Simulation summary

When monoclinic SbAs3O2S4 (space group Cm, #8) is calculated with r2SCAN+D3(BJ) (remark: doubtful), the electron effective mass is 0.78 m_e.
When Al3PAsSb (space group Cm) is calculated with DFT (PBEsol) (remark: doubtful), the electron effective mass is 0.33 m_e.
We ran r2SCAN meta-GGA on triclinic AuInTeSe (space group P1, #1) and found that its electron effective mass is 0.40 m_e.
When triclinic Ba2Sn3PbO6 (space group P1, #1) is calculated with BEEF-vdW (remark: doubtful), the electron effective mass is 0.83 m_e.
We ran DFT (PBEsol) on hexagonal BaSnTeO6 (space group P-6c2, #188) and found that its electron effective mass is 0.46 m_e.
We ran r2SCAN meta-GGA on monoclinic ordered CdSiP0.5SbAs0.5 (space group C2, #5) and found that its electron effective mass is 0.09 m_e.
We ran HSE03 on orthorhombic ordered K0.5Rb0.5ClF (space group Cmcm, #63) and found that its electron effective mass is 1.55 m_e.
We ran DFT-LDA on orthorhombic MgPbAsP (space group I2_12_12_1, #24) and found that its electron effective mass is 0.04 m_e.
When rhombohedral AuRhS2 (space group R-3m, #166) is calculated with r2SCAN meta-GGA, the electron effective mass is 0.35 m_e.
We ran DFT-LDA on MgGa2O3Se (space group P1) and found that its electron effective mass is 0.24 m_e.
When trigonal K2PbSe2 (space group P-3m1, #164) is calculated with TASK, the electron effective mass is 0.50 m_e.
We ran DFT-LDA on cubic LiTiRuBi (space group F-43m, #216) and found that its electron effective mass is 0.94 m_e.
When Al6Sn5 (space group R-3c) is calculated with r2SCAN meta-GGA, the electron effective mass is 0.19 m_e.
When tetragonal ordered Sr0.5Ca0.5NbNO2 (space group I4mm, #107) is calculated with DFT (PBEsol), the electron effective mass is 0.57 m_e.
We ran BLYP on trigonal Ba3Ti2SnO9 (space group P-3m1, #164) and found that its electron effective mass is 1.39 m_e.
We ran r2SCAN meta-GGA on cubic SrGeF6 (space group Fm-3m, #225) and found that its electron effective mass is 0.64 m_e.
We ran optPBE-vdW on triclinic ordered NaCd0.5Zn1.5Al0.5Ga0.5Te4 (space group P1, #1) and found that its electron effective mass is 0.12 m_e.
When hexagonal SnZnS2 (space group P6_3mc, #186) is calculated with r2SCAN+rVV10, the electron effective mass is 0.36 m_e.
We ran HSE06 hybrid DFT on orthorhombic ordered Cd0.4Hg0.6S0.6Se0.4 (space group Imm2, #44) and found that its electron effective mass is 0.07 m_e.
We ran TASK on tetragonal KBiW2O8 (space group I-4, #82) and found that its electron effective mass is 1.04 m_e.
When rhombohedral Ca3Al2Se6 (space group R3, #146) is calculated with optB86b-vdW, the electron effective mass is 0.28 m_e.
We ran r2SCAN meta-GGA on orthorhombic ordered Cd0.6Zn0.4Se0.4S0.4Te0.2 (space group Imm2, #44) and found that its electron effective mass is 0.12 m_e.
When ZrSe2I2 (space group C2/m) is calculated with rVV10, the electron effective mass is 0.82 m_e.
When triclinic ordered Zn0.5Cd0.5Se0.5Te0.25S0.25 (space group P1, #1) is calculated with HSE06 hybrid DFT, the electron effective mass is 0.13 m_e.
When monoclinic K2CdBr4 (space group C2/m, #12) is calculated with DFT-LDA (remark: doubtful: it relaxed to a cell whose proportions differ from the given one's by over 8%), the electron effective mass is 0.29 m_e.
We ran r2SCAN+D3(BJ) on tetragonal Al2SSe2 (space group I4_1md, #109) (remark: doubtful: two programs disagree under rev-vdW-DF2) and found that its electron effective mass is 0.40 m_e.
When Li2ReBr6 (space group R-3) is calculated with r2SCAN+rVV10 (remark: not the ground state; doubtful), the electron effective mass is 1.89 m_e.
We ran DFT (PBEsol) on cubic MgTiRhIn (space group F-43m, #216) and found that its electron effective mass is 1.21 m_e.
We ran r2SCAN meta-GGA on Cd3Be3S2Se4 (space group P3m1) and found that its electron effective mass is 0.21 m_e.
We ran MS1 on triclinic In2SnSi3O11 (space group P1, #1) and found that its electron effective mass is 0.50 m_e.
When GeZrSnO6 (space group Cm) is calculated with r2SCAN meta-GGA, the electron effective mass is 0.44 m_e.
When orthorhombic YScIn2N4 (space group Pmm2, #25) is calculated with MS1, the electron effective mass is 0.21 m_e.